Ni2SrP4 (space group No. 139)
functional: DFT-r2SCAN
electron occupation of the 3d subshell per nickel atom: 8.9
nickel 3d band centre (filled states only, Fermi level at zero): -2.57 eV
electron occupation of the 3p subshell per phosphorus atom: 3.7
phosphorus 3p band centre (filled states only, Fermi level at zero): -4.76 eV

ZnPd4Sr2Ge3 (space group No. 115)
functional: DFT-r2SCAN
electron occupation of the 4d subshell per palladium atom: 9.4
palladium 4d band centre (filled states only, Fermi level at zero): -3.46 eV
electron occupation of the 3d subshell per zinc atom: 10
zinc 3d band centre (filled states only, Fermi level at zero): -7.48 eV
electron occupation of the 4s subshell per germanium atom: 1.6
germanium 4s band centre (filled states only, Fermi level at zero): -8.77 eV

FeLa3C3 (space group No. 63)
functional: DFT-r2SCAN
electron occupation of the 5d subshell per lanthanum atom: 2.0
electron occupation of the 4f subshell per lanthanum atom: 0.2
lanthanum 4f band centre (filled states only, Fermi level at zero): -2.04 eV
electron occupation of the 3d subshell per iron atom: 6.6
iron 3d band centre (filled states only, Fermi level at zero): -3.12 eV
electron occupation of the 2p subshell per carbon atom: 3.2

AuRb6I3Br2 (space group No. 12)
functional: r2SCAN+rVV10
electron occupation of the 4p subshell per rubidium atom: 6.0
centre of gravity of the occupied Rb 4p states with respect to the top of the valence band: -9.68 eV
electron occupation of the 5d subshell per gold atom: 10
centre of gravity of the occupied Au 5d states with respect to the top of the valence band: -0.95 eV
electron occupation of the 5p subshell per iodine atom: 5.7
centre of gravity of the occupied I 5p states with respect to the top of the valence band: -0.75 eV

InGaS3 (space group P61)
functional: DFT-r2SCAN
electron occupation of the 3p subshell per sulfur atom: 4.6
centre of gravity of the occupied S 3p states with respect to the top of the valence band: -1.95 eV

MgHgZn2Se4 (space group I-42m)
functional: r2SCAN+rVV10
electron occupation of the 5d subshell per mercury atom: 10
centre of gravity of the occupied Hg 5d states with respect to the top of the valence band: -6.27 eV
electron occupation of the 3d subshell per zinc atom: 10
centre of gravity of the occupied Zn 3d states with respect to the top of the valence band: -6.31 eV
electron occupation of the 4p subshell per selenium atom: 5.2
centre of gravity of the occupied Se 4p states with respect to the top of the valence band: -2.23 eV

CuPdBaP2 (space group No. 119)
functional: DFT-r2SCAN
electron occupation of the 3p subshell per phosphorus atom: 4.0
phosphorus 3p band centre (filled states only, Fermi level at zero): -3.68 eV

InYTeO6 (space group No. 163)
functional: DFT-r2SCAN
electron occupation of the 5s subshell per tellurium atom: 0.7
centre of gravity of the occupied Te 5s states with respect to the top of the valence band: -8.85 eV
electron occupation of the 5p subshell per tellurium atom: 1.2
centre of gravity of the occupied Te 5p states with respect to the top of the valence band: -4.87 eV
electron occupation of the 2p subshell per oxygen atom: 5.0
centre of gravity of the occupied O 2p states with respect to the top of the valence band: -2.01 eV

Au(SeH)Se (space group C2/m)
functional: r2SCAN+rVV10
electron occupation of the 5d subshell per gold atom: 9.3
gold 5d band centre (filled states only, Fermi level at zero): -4.65 eV
electron occupation of the 1s subshell per hydrogen atom: 0.7
hydrogen 1s band centre (filled states only, Fermi level at zero): -5.45 eV
electron occupation of the 4p subshell per selenium atom: 4.4
selenium 4p band centre (filled states only, Fermi level at zero): -3.13 eV

C17H12Cl5N4Re (space group No. 2)
functional: r2SCAN+rVV10
electron occupation of the 5d subshell per rhenium atom: 4.8
centre of gravity of the occupied Re 5d states with respect to the top of the valence band: -3.89 eV
electron occupation of the 2p subshell per carbon atom: 2.7
centre of gravity of the occupied C 2p states with respect to the top of the valence band: -5.49 eV
electron occupation of the 2p subshell per nitrogen atom: 3.4
centre of gravity of the occupied N 2p states with respect to the top of the valence band: -5.56 eV

LaMn6Sn4Ge2 (space group P6/mmm)
functional: DFT-r2SCAN
electron occupation of the 4p subshell per germanium atom: 3.2
germanium 4p band centre (filled states only, Fermi level at zero): -3.29 eV

Ca8Ag2Bi (space group C2/m)
functional: DFT-r2SCAN
electron occupation of the 4d subshell per silver atom: 9.9
silver 4d band centre (filled states only, Fermi level at zero): -5.19 eV
electron occupation of the 6s subshell per bismuth atom: 1.9
bismuth 6s band centre (filled states only, Fermi level at zero): -11.02 eV
electron occupation of the 6p subshell per bismuth atom: 4.9
bismuth 6p band centre (filled states only, Fermi level at zero): -2.56 eV

RuLu6O12 (space group No. 148)
functional: DFT-r2SCAN
electron occupation of the 5d subshell per lutetium atom: 1.2
lutetium 5d band centre (filled states only, Fermi level at zero): -2.90 eV
electron occupation of the 4f subshell per lutetium atom: 14
lutetium 4f band centre (filled states only, Fermi level at zero): -1.91 eV
electron occupation of the 4d subshell per ruthenium atom: 5.4
ruthenium 4d band centre (filled states only, Fermi level at zero): -4.37 eV

Au5Ni2La4 (space group No. 10)
functional: DFT-r2SCAN
electron occupation of the 5d subshell per lanthanum atom: 2.2
lanthanum 5d band centre (filled states only, Fermi level at zero): -2.70 eV
electron occupation of the 4f subshell per lanthanum atom: 0.2
lanthanum 4f band centre (filled states only, Fermi level at zero): -2.35 eV
electron occupation of the 3d subshell per nickel atom: 8.9
nickel 3d band centre (filled states only, Fermi level at zero): -1.69 eV

CuRb2AsO4 (space group No. 11)
functional: DFT-r2SCAN
electron occupation of the 4p subshell per rubidium atom: 6.0
centre of gravity of the occupied Rb 4p states with respect to the top of the valence band: -10.48 eV
electron occupation of the 3d subshell per copper atom: 9.6
centre of gravity of the occupied Cu 3d states with respect to the top of the valence band: -1.34 eV
electron occupation of the 4s subshell per arsenic atom: 0.5
centre of gravity of the occupied As 4s states with respect to the top of the valence band: -9.36 eV

C13H17NO3 (space group No. 2)
functional: r2SCAN+rVV10
electron occupation of the 2p subshell per nitrogen atom: 3.7
centre of gravity of the occupied N 2p states with respect to the top of the valence band: -6.59 eV